Calculated properties

Crystal & Space group & Method & Result \\
\hline
TiIrRhCu & F-43m & PBEsol & cell volume per atom 13 Å^3/atom \\
YHS$_{2}$ & Pmn2$_{1}$ & HSE06+D3 & ω$_{max}$(Γ) of the simulation cell 2677 cm⁻¹ \\